When an O atom (bonded to 2 Ga and 1 Zn; 2.80 Å from the defect) at interstitial H (charge -1; as a hydroxyl; nearest metals Zn at 2.4 Å, Ga at 2.4 Å, Ga at 2.8 Å, Ga at 3.4 Å and Ga at 3.6 Å) in InGaZnO4 (amorphous, quench rate = 270 K/ps) is calculated with r2SCAN meta-GGA (remark: such values missed their lab check; a learned potential made the glass; metals trap two of the electrons, and in HSE06 such forms are almost never as stable as charge +1; includes a lasting rearrangement of the glass), the ¹⁷O QCC (C_Q) is 4.85 MHz and the EFG tensor asymmetry is 0.26.